Crystal, Symmetry, Theory, DOS near E_F (about ±0.4 eV) [states/eV per atom]
YZrGe, "I4/mmm, no. 139", GAM, 1.055
Ta2WVS8, "Imm2, no. 44", r2SCAN+rVV10+SOC, 0.502